According to HSE12s, Sr2Pd4ZnSi3 [P-4m2] has a volume of 18.8 Å³/atom.

At the PET-OMAD-S (machine-learned potential) level, Sc3Zr2N4 (scandium zirconium nitride) [R-3m, rhombohedral] shows an elastic constant C44 of 69.69 GPa, a Poisson's ratio (Hill average) of 0.259, a longitudinal speed of sound in a polycrystal of 7.359 km/s, a transverse speed of sound in a polycrystal of 4.199 km/s and an elastic Debye temperature of 593.9 K.

At the PBEsol level, the Ca-Mg-Cu-Ga compound Ca2MgCu4Ga3 [P-4m2, tetragonal] shows a formation energy of -0.27 eV/atom.

According to PBEsol, the Cr-Al compound CrAl [Pm-3m, cubic] (remark: not the ground state) has a magnetic moment of 1.31 μB/atom.

According to BLYP, PtF4 [I41md] (+0.75% uniaxial strain along [110]) has a theoretical band gap of 1.05 eV.

According to PBEsol, the Ta-Ti-Mn-Al compound Ta3TiMn8Al4 [Pm-3m, cubic] has a lattice constant a of 5.926 Å, a density of 9.083 g/cm³ and a mean distance to the nearest neighbour of 2.560 Å.

At the B3LYP level, scandium orthotantalate [Cmmm, orthorhombic] shows a theoretical band gap of 4.09 eV.

According to PBEsol+D3(BJ), perchloronaphthalene [P2_1/c, monoclinic] (remark: doubtful: it includes the strain energy of another functional's geometry) has a formation energy of -0.05 eV/atom.

At the WC level, Bi2InS4I [C2/m, monoclinic] shows a hole mass (harmonic mean over directions) of 0.729 m_e.

At the r²SCAN level, the Hf-V-Pb compound Hf2VPb [P4/mmm, tetragonal] shows a density of states within about 0.2 eV of the Fermi level of 0.719 states/eV per atom and a mean Fermi velocity of 3.475 10⁵ m/s.

At the PBEsol level, ordered Cs2RbSb0.5P0.5 [P-6m2, hexagonal] shows an elastic constant C44 of 3.98 GPa, a Poisson's ratio (Hill average) of 0.323, a longitudinal speed of sound in a polycrystal of 2.136 km/s, a transverse speed of sound in a polycrystal of 1.093 km/s and an elastic Debye temperature of 101.4 K.

According to r2SCAN+rVV10, ordered ZrS0.2Se0.8Te [P3m1, trigonal] has a density of 5.709 g/cm³, a mean distance to the nearest neighbour of 2.777 Å, a lattice constant a of 3.865 Å, a lattice constant c of 32.42 Å and a mean distance from the Zr site to its 6 nearest neighbours of 2.789 Å.

At the LDA level, the Nb-Ni-Bi compound Nb6NiBi2 [P-62m, hexagonal] shows a theoretical band gap of 0.00 eV.

At the r²SCAN level, Na4Cr2O5 (sodium chromium oxide) [Fddd, orthorhombic] shows a magnetic moment of 0.00 μB/atom.

According to r²SCAN, the W-Ru-Al compound W2RuAl3 [R-3m, rhombohedral] has a theoretical band gap of 0.00 eV.

At the LDA level, CrSbS2 [C2/m] shows a density of states within about 0.4 eV of the Fermi level of 0.272 states/eV per atom and a largest spin moment on one atom of 3.101 μB.

According to LMBJ, PbBiPO6 [P312] (on the lattice of BaBiPO6) has a theoretical band gap of 2.18 eV.

According to N12, V3W2C2N3 [R3m, rhombohedral] (remark: doubtful: it includes the strain energy of another functional's geometry) has a formation energy of -0.34 eV/atom.

According to SCAN, Ca2AgBiSe4 (calcium silver bismuth selenide) [P2/m, monoclinic] has a formation energy of -1.17 eV/atom.

At the HSE12s level, iron monoboride [P-6m2, hexagonal] (+1.5% [1-100] uniaxial strain, lateral dimensions fixed) (remark: doubtful: the run may have ended in a false, metastable or unconverged electronic or spin state) shows a density of states within about 0.2 eV of the Fermi level of 0.291 states/eV per atom, a mean Fermi velocity of 5.368 10⁵ m/s, an energy relative to the unstrained cell of 2.999 meV/atom and a uniaxial stress, positive in tension of 8.086 GPa.

According to OFR2, V4AuAlB2 [P-6m2] (on the lattice of V4AuAlC2) has a density of states within about 0.2 eV of the Fermi level of 0.429 states/eV per atom.

At the r2SCAN+D3(BJ) level, ordered Sn2Si2H3Cl5 [P-1, triclinic] (remark: doubtful) shows a hole mass (harmonic mean over directions) of 1.795 m_e.

At the M06-SX level, C2F6Zn [P2_1/c, monoclinic] (2 GPa) shows a theoretical band gap of 6.47 eV.

According to rVV10, C7H8N4Te [P2_1, monoclinic] (ε_biax = -3% in the (010) plane) has an energy relative to the unstrained cell of 0.851 meV/atom and a mean in-plane stress, positive in tension of -0.508 GPa.

At the PBEsol+DMFT level, the Ir-Pd compound IrPd2 [I4/mmm, tetragonal] shows a largest lasting moment of a d shell in the paramagnet of 0.062 μB, a largest instantaneous moment of a d shell of 0.768 μB and a mass enhancement of the quasiparticles of 1.060.

According to r²SCAN, WNbV2C3 (tungsten niobium vanadium carbide) [R3m, rhombohedral] has a density of 9.136 g/cm³, a mean distance to the nearest neighbour of 2.084 Å, a lattice constant a of 2.989 Å, a lattice constant c of 29.22 Å and a mean distance from the W site to its 3 nearest neighbours of 2.093 Å.

At the PBEsol level, PbPtN (lead platinum nitride) [P4_2/mmc, tetragonal] shows a bulk modulus of 104 GPa.

At the SevenNet-0 (machine-learned potential) level, In6AlSb7 (indium aluminum antimonide) [R3m, rhombohedral] (-1.5% strain applied along the [1-100] axis) shows an energy relative to the unstrained cell of 0.904 meV/atom and a uniaxial stress, positive in tension of -0.536 GPa.

According to DD-r2SCANH, sodium hexafluorotantalate [R-3m, rhombohedral] has a theoretical band gap of 12.34 eV.

According to PBEsol+SOC, BaCoC2O6 [R-3m, rhombohedral] (FM ordering) has a magnetic moment of 0.30 μB/atom.

At the LDA level, the Mn-Co-Ni compound MnCo2Ni [P4/mmm, tetragonal] (remark: not the ground state; doubtful) shows a density of states within about 0.2 eV of the Fermi level of 1.605 states/eV per atom, a mean Fermi velocity of 2.681 10⁵ m/s, a shear modulus (Hill average) of 162.2 GPa, a Young's modulus (Hill average) of 413.1 GPa, an elastic constant C11 of 583.0 GPa and an elastic constant C12 of 96.60 GPa.

At the MVS level, the Lu-Pd-Al compound LuPd5Al2 [I4/mmm, tetragonal] (cell parameters taken from NpPd5Al2) shows a theoretical band gap of 0.00 eV.